Computed values

| Crystal | Symmetry | Theory | Remark | Result | experimental value |
|---|---|---|---|---|---|
| Cu (111)/corundum-type Al2O3 (11−20) | - | r2SCAN+rVV10 with HSE06 band edges | - | φBn 3.28 eV | Cu on Al2O3 (amorphous): Schottky barrier for electrons 3.6 eV (ALD film on (100) Si, not crystallized, internal photoemission) |
| GaAsSb (Sb content 50%)/AlAs heterostructure grown on In0.05Ga0.95As(110) | - | HSE06 with spin–orbit coupling | - | band offset CBM(second layer) − CBM(first layer) 0.0524 eV; band offset VBM(first layer) − VBM(second layer) 1.23 eV; theoretical Eg(first layer) 0.705 eV; theoretical Eg(second layer) 1.99 eV | - |
| tetragonal In (001)/monoclinic AsS2 (100) stack | - | r2SCAN+rVV10 | this method failed a lab check: work of separation | work of separation W_sep 0.561 J/m² | - |
| tetragonal RuO2 (101)/hexagonal Zn (0001) stack | - | r2SCAN+rVV10 | - | work of separation W_sep 1.36 J/m²; shortest interatomic distance across the interface 1.98 Å; contact potential difference 1.03 eV | - |
| In0.25Ga0.75As0.3125P0.6875/InAlP (In content 43.75%) heterostructure grown on GaAs(001) | - | HSE06 with spin–orbit coupling | - | band offset CBM(second layer) − CBM(first layer) -0.0661 eV; band offset VBM(first layer) − VBM(second layer) 0.535 eV; theoretical Eg(first layer) 1.71 eV; theoretical Eg(second layer) 2.18 eV | - |
| tetragonal TiAl (001)/trigonal Ta2C (01-11) stack | - | r2SCAN+rVV10 | - | work of separation W_sep 4.26 J/m²; shortest interatomic distance across the interface 2.17 Å; contact potential difference 0.117 eV | - |
| cubic Na2O (110)/orthorhombic Na2PtO2 (001) stack | - | r2SCAN+rVV10 | - | work of separation W_sep 0.685 J/m²; shortest interatomic distance across the interface 2.21 Å; interfacial dipole -0.122 eV | - |
| Si/SiGe (Ge content 56.25%) heterostructure grown on Si0.625Ge0.375(001) | - | HSE06 with spin–orbit coupling | - | band offset CBM(second layer) − CBM(first layer) 0.434 eV; band offset VBM(first layer) − VBM(second layer) -0.393 eV; theoretical Eg(first layer) 0.875 eV; theoretical Eg(second layer) 0.916 eV | - |
| GaAsSb (Sb content 37.5%)/In0.5Ga0.5As0.875Sb0.125 heterostructure grown on In0.5Al0.5As(001) | - | HSE06 with spin–orbit coupling | - | band offset CBM(second layer) − CBM(first layer) -0.361 eV; band offset VBM(first layer) − VBM(second layer) 0.166 eV; theoretical Eg(first layer) 0.656 eV; theoretical Eg(second layer) 0.461 eV | - |
| tetragonal Mo2B (001)/cubic Si (100) stack | - | r2SCAN+rVV10 | this method failed a lab check: work of separation | work of separation W_sep 4.10 J/m² | - |
| Mo0.25W0.75Se2 on MoSSe | - | HSE06 with r2SCAN's spin-orbit shift | - | theoretical Eg(bottom layer) 1.94 eV; theoretical Eg(top layer) 1.74 eV | - |
| V3N2 | R-3c | r2SCAN+rVV10 | - | bulk elastic modulus 305 GPa | - |
| cubic ScPt3 (111)/rhombohedral Al2O3 (0001) stack | - | r2SCAN+rVV10 | - | shortest interatomic distance across the interface 2.14 Å; interfacial dipole 0.761 eV | - |
| P-3m1 MgBr2(0001) on R-3m SmSI(0001) | - | r2SCAN+rVV10 with HSE06 band edges | 4f levels left out | band offset VBM(film) − VBM(substrate) -1.36 eV; band offset CBM(film) − CBM(substrate) 0.922 eV | - |
| cubic FeCo (110)/cubic SrTiO3 (100) stack, fit 2 | - | r2SCAN+rVV10 | - | shortest interatomic distance across the interface 2.01 Å; interfacial dipole 0.899 eV | - |
| orthorhombic Co2Si (101)/cubic K2Te (110) stack, fit 2 | - | r2SCAN+rVV10 | - | shortest interatomic distance across the interface 2.46 Å; interfacial dipole 2.96 eV | - |